Calculated properties

compound  case  theory  remark  result
the reaction C2H6* → 2 CH3* on Si-terminated IrSi(011) (axes b < a < c)  -  r2SCAN+rVV10//rev-vdW-DF2  not checked against measurements  Δ$_r$E for separately adsorbed species -1.23 eV
Al–acac bond cleavage (Al(acac)* → Al* + acac*) on the Cu(111) facet  acac: acetylacetonate  RPBE//rev-vdW-DF2  this method puts whole depositions too far uphill  Δ$_r$E for separately adsorbed species 2.83 eV
bare α-Al2O3(0001)  etch step (*Cl)2(*O)3AlCl → the surface without it + AlCl3(g) (AlCl3 leaving; once the site has reacted with 3 HCl), 1.37 nm² cell  r2SCAN+rVV10  not checked against measurements  reaction energy to the separated products 5.92 eV
reaction TiCpCl2* + AlH(CH3)2Cl* → Ti(CH3)CpCl2* + AlH(CH3)Cl* on Al-terminated Al3Ti(110)  -  RPBE//rev-vdW-DF2  this method puts whole depositions too far uphill  Δ$_r$E for separately adsorbed species 0.74 eV
clean W(110) surface  reaction AlMe2(OiPr) → AlMe(OiPr)* + Me* (AlMe2(OiPr) = isopropoxodimethylaluminium) at a full inhibitor layer of (dimethylamino)trimethylsilane (bound by SiMe3(NMe2) → SiC5H14N* + ½ H2; 2.0 per nm²), 1.48 nm² supercell  rev-vdW-DF2//r2SCAN+rVV10  not checked against measurements  reaction energy to the adsorbed products, relative to the separated reactants -1.14 eV
reaction Si(CH3)3(N(C(CH3)(NCH(CH3)2))(CH(CH3)2))* → iPr-amd* + Si(CH3)3* on Co(0001)  iPr-amd: N,N'-diisopropylacetamidinate  optB88-vdW//rev-vdW-DF2  not checked against measurements  Δ$_r$E for separately adsorbed species -0.91 eV
amorphous-phase GeS$_2$  reaction Ge-S + H2O → Ge-OH + H-S of one molecule with one Ge-S bond, lowest obtained in a survey of bonds of the same type  r2SCAN+rVV10  this method missed its lab check on reaction energies; a learned potential made the glass; the attacked bond doesn't fully break  energy change on reaction, starting from the free gas and the gas-free glass (negative when favoured) -0.82 eV
reaction Ni(dmap)2* → Ni(dmap)* + dmap* on Ni-terminated δ-Ni2Si(100) (axes b < a < c)  dmap: 1-dimethylamino-2-propoxide  RPBE//rev-vdW-DF2  this method puts whole depositions too far uphill  Δ$_r$E for separately adsorbed species -1.87 eV